DFT results

## dmap adsorbed on Al/Cu-terminated θ-CuAl2(101), dmap: 1-dimethylamino-2-propoxide
rev-vdW-DF2 results
closest O(ads)–Al(surf) contact: 1.92 Å
closest N(ads)–Al(surf) contact: 2.19 Å
C-C bond length of the adsorbed species: 1.52 Å
C–O bond length in the adsorbate: 1.45 Å
C–N bond length in the adsorbate: 1.48 Å

## a single Au adatom at a close-packed step of Al(100)
transition-state theory on RPBE with r²SCAN+rVV10's prefactor results
remark: the same calculation in r2SCAN+rVV10 missed its lab check on barriers
step-down hop rate per path at 25 °C: 440 s⁻¹
step-down hop rate per path at 100 °C: 41000 s⁻¹
step-down hop rate per path at 250 °C: 7.3e+06 s⁻¹
step-down hop rate per path at 400 °C: 1.3e+08 s⁻¹

## wurtzite aluminum nitride, substitutional P impurity at the Al site (PAl), spin-polarized, total moment 1 μB at charge state -1 and 0 μB at charge state -2
r²SCAN + one-dimensional multiphonon theory with HSE06 coupling results
remark: one charge is never the lowest (negative U); such values missed their lab check badly, and real capture can be far faster
direct MPE electron capture cross section at 300 K (initial charge -1): 1.4e-17 cm²

## monoclinic zirconium oxide, Hf–Ge defect pair (HfZr–GeZr), charge 0, atom: O with 1 Ge at 1.86 Å, 1 Zr at 2.08 Å and 1 Hf at 2.17 Å, 1.9 Å from the defect
r²SCAN ΔSCF results
remark: such values missed their lab check
O 1s BE shift referenced to the same crystallographic site in the pristine host: 0.31 eV
O 1s core-level shift with respect to the site-averaged pristine bulk value: 0.09 eV
initial-state contribution to the O 1s core-level shift relative to the same site in the perfect crystal: 0.23 eV
final-state term of the O 1s CLS (referenced to the equivalent site in the defect-free bulk): 0.08 eV